First-principles data

[the study of doping limits (r2SCAN+rVV10, against HSE06's band edges)] stannite SnMgCu2S4: n-type doping limit below the conduction-band bottom = 0.69 eV, p-type doping limit above the valence-band top = 0.17 eV
[the study of doping limits (r2SCAN, against HSE06's band edges)] In2Na2SiS6 (space group Cc): n-type doping limit below the conduction-band bottom = 0.39 eV, p-type doping limit above the valence-band top = 1.01 eV
[the study of doping limits (r2SCAN+rVV10, against HSE06's band edges)] CdCu2GeTe3Se (space group Cm): n-type doping limit below the conduction-band bottom = 0.21 eV, p-type doping limit above the valence-band top = -0.15 eV, lower doping limit = -0.15 eV
[the study of doping limits (r2SCAN, against HSE06's band edges)] SnGa2HgAs4 (space group I-42m): n-type doping limit below the conduction-band bottom = -0.56 eV, p-type doping limit above the valence-band top = 0.34 eV
[the study of doping limits (r2SCAN, against HSE06's band edges)] SrAl2O4 (space group P21): n-type doping limit below the conduction-band bottom = -0.39 eV, p-type doping limit above the valence-band top = 1.13 eV
[the study of doping limits (r2SCAN+rVV10, against HSE06's band edges)] SrGeSe2 (space group P21/c): n-type doping limit below the conduction-band bottom = 1.06 eV
[the study of doping limits (r2SCAN+rVV10, against HSE06's band edges)] BeAg2SiTe4 (space group I-4): n-type doping limit below the conduction-band bottom = 1.05 eV, p-type doping limit above the valence-band top = -0.14 eV
[the study of doping limits (r2SCAN, against HSE06's band edges)] Cd3Se2S (space group Cc): n-type doping limit below the conduction-band bottom = -0.984 eV, p-type doping limit above the valence-band top = -0.12 eV
[the study of doping limits (r2SCAN+rVV10, against HSE06's band edges)] NdBiOS2 (space group P4/nmm): n-type doping limit below the conduction-band bottom = -0.42 eV, p-type doping limit above the valence-band top = 0.51 eV
[the study of doping limits (r2SCAN, against HSE06's band edges)] PbK2O3 (space group Cmc21): n-type doping limit below the conduction-band bottom = -0.73 eV, p-type doping limit above the valence-band top = 1.17 eV
[the study of doping limits (r2SCAN+rVV10, against HSE06's band edges)] Tl2MgCl8 (space group C2/m): n-type doping limit below the conduction-band bottom = 0.34 eV, p-type doping limit above the valence-band top = 0.95 eV
[the study of doping limits (r2SCAN+rVV10, against HSE06's band edges)] ZnHg2Se3 (space group Cc): n-type doping limit below the conduction-band bottom = -0.61 eV, p-type doping limit above the valence-band top = -0.15 eV